At the PBEsol level, ZnIn2HfO6 in R3 shows a directionally averaged hole effective mass (harmonic mean) of 1.491 m_e, a G_VRH of 54.10 GPa, a VRH-averaged elastic modulus E of 146.1 GPa, an elastic constant C11 of 277.1 GPa and an elastic constant C12 of 150.1 GPa.
According to r2SCAN+rVV10, triclinic HgMn3Te4 in P1 has a directionally averaged hole effective mass (harmonic mean) of 0.551 m_e and a maximum spin magnetic moment on a single atom of 4.501 Bohr magnetons.
At the HSE06 level, Cd3NCl2I in Pm (remark: doubtful) shows a directionally averaged hole effective mass (harmonic mean) of 0.502 m_e.
According to MS2, trigonal Al3P2As in P3m1 has a directionally averaged hole effective mass (harmonic mean) of 0.355 m_e.